{"formula": "gaseous Sb(NMe2)3", "case": "name: tris(dimethylamido)antimony", "xc": "ωB97M-V//ωB97X-D3(BJ)", "weight of N-centered 2p orbitals in the vertical-ionization hole orbital [%]": 77, "weight of H-centered 1s orbitals in the vertical-ionization hole orbital [%]": 18, "root-mean-square radius of the orbital emptied on vertical ionisation [Å]": 2.3}
{"formula": "gaseous ZnMe(hmds)", "case": "name: (bis(trimethylsilyl)amido)(methyl)zinc", "xc": "ωB97M-V//ωB97X-D3(BJ)", "weight of N-centered 2p orbitals in the vertical-ionization hole orbital [%]": 68, "weight of C-centered 2p orbitals in the vertical-ionization hole orbital [%]": 22, "root-mean-square radius of the orbital emptied on vertical ionisation [Å]": 1.9}
{"formula": "gaseous MoO2Cl(NMe2)", "case": "name: chloro(dimethylamido)dioxomolybdenum", "xc": "ωB97M-V//ωB97X-D3(BJ)", "weight of N-centered 2p orbitals in the vertical-ionization hole orbital [%]": 56, "weight of H-centered 1s orbitals in the vertical-ionization hole orbital [%]": 14, "weight of O-centered 2p orbitals in the vertical-ionization hole orbital [%]": 11, "weight of Cl-centered 3p orbitals in the vertical-ionization hole orbital [%]": 7, "weight of Mo-centered 4d orbitals in the vertical-ionization hole orbital [%]": 6, "weight of C-centered 2p orbitals in the vertical-ionization hole orbital [%]": 4}
{"formula": "gaseous GeCl3(NSi2H6)", "case": "name: trichloro(disilylamino)germane", "xc": "ωB97M-V//ωB97X-D3(BJ)", "weight of N-centered 2p orbitals in the vertical-ionization hole orbital [%]": 64, "weight of H-centered 1s orbitals in the vertical-ionization hole orbital [%]": 25, "weight of Cl-centered 3p orbitals in the vertical-ionization hole orbital [%]": 6, "root-mean-square radius of the orbital emptied on vertical ionisation [Å]": 1.9}
{"formula": "gaseous TiCl(NH2)3", "case": "name: triamidochlorotitanium", "xc": "ωB97M-V//ωB97X-D3(BJ)", "weight of N-centered 2p orbitals in the vertical-ionization hole orbital [%]": 84, "weight of Ti-centered 3d orbitals in the vertical-ionization hole orbital [%]": 10, "weight of Cl-centered 3p orbitals in the vertical-ionization hole orbital [%]": 4, "root-mean-square radius of the orbital emptied on vertical ionisation [Å]": 1.5}
{"formula": "gaseous ZnEt(NHMe)", "case": "name: ethyl(methylamido)zinc", "xc": "ωB97M-V//ωB97X-D3(BJ)", "weight of N-centered 2p orbitals in the vertical-ionization hole orbital [%]": 83, "weight of H-centered 1s orbitals in the vertical-ionization hole orbital [%]": 10, "root-mean-square radius of the orbital emptied on vertical ionisation [Å]": 1.4}
{"formula": "gaseous Ti(NEtMe)4", "case": "name: tetrakis(ethylmethylamido)titanium", "xc": "ωB97M-V//ωB97X-D3(BJ)", "weight of N-centered 2p orbitals in the vertical-ionization hole orbital [%]": 75, "weight of H-centered 1s orbitals in the vertical-ionization hole orbital [%]": 12, "weight of C-centered 2p orbitals in the vertical-ionization hole orbital [%]": 7, "root-mean-square radius of the orbital emptied on vertical ionisation [Å]": 2.2}
{"formula": "gaseous ScBr2(NH2)", "case": "name: amidodibromoscandium", "xc": "ωB97M-V//ωB97X-D3(BJ)", "weight of N-centered 2p orbitals in the vertical-ionization hole orbital [%]": 86, "weight of Sc-centered 3d orbitals in the vertical-ionization hole orbital [%]": 11, "root-mean-square radius of the orbital emptied on vertical ionisation [Å]": 1.2}